formula	space group	functional	result
calcium magnesium zinc hydride (CaMgZn2H8)	P-3	r2SCAN + spin-orbit coupling	energy separation of the spin-split valence bands 0.00 meV; linear-in-k valence-band spin-splitting parameter 0.00 eV Å; CB spin splitting 0.00 meV; conduction-band spin-splitting coefficient α 0.00 eV Å
rubidium silver fluoride (RbAgF4)	I4/mcm	r2SCAN + spin-orbit coupling	energy separation of the spin-split valence bands 0.00 meV; linear-in-k valence-band spin-splitting parameter 0.00 eV Å; CB spin splitting 0.00 meV; conduction-band spin-splitting coefficient α 0.00 eV Å
C24H20I2N4O10	P-1	r2SCAN + spin-orbit coupling	energy separation of the spin-split valence bands 0.00 meV; linear-in-k valence-band spin-splitting parameter 0.00 eV Å; CB spin splitting 0.00 meV; conduction-band spin-splitting coefficient α 0.00 eV Å
rubidium silver cerium fluoride (Rb3Ag2CeF9)	P-3m1	r2SCAN + spin-orbit coupling	energy separation of the spin-split valence bands 0.00 meV; linear-in-k valence-band spin-splitting parameter 0.00 eV Å; CB spin splitting 0.00 meV; conduction-band spin-splitting coefficient α 0.00 eV Å
Al2O3	Pnnm	r2SCAN + spin-orbit coupling	energy separation of the spin-split valence bands 0.00 meV; linear-in-k valence-band spin-splitting parameter 0.00 eV Å; CB spin splitting 0.00 meV; conduction-band spin-splitting coefficient α 0.00 eV Å
C11H15N3O3	P21	r2SCAN + spin-orbit coupling	energy separation of the spin-split valence bands 0.00 meV; CB spin splitting 1 meV
Ac2H4Te	R-3m	r2SCAN + spin-orbit coupling	energy separation of the spin-split valence bands 0.00 meV; linear-in-k valence-band spin-splitting parameter 0.00 eV Å; CB spin splitting 0.00 meV; conduction-band spin-splitting coefficient α 0.00 eV Å
cesium rubidium bismuth fluoride (Cs2RbBiF6)	Fm-3m	r2SCAN + spin-orbit coupling	energy separation of the spin-split valence bands 0.00 meV; linear-in-k valence-band spin-splitting parameter 0.00 eV Å; CB spin splitting 0.00 meV; conduction-band spin-splitting coefficient α 0.00 eV Å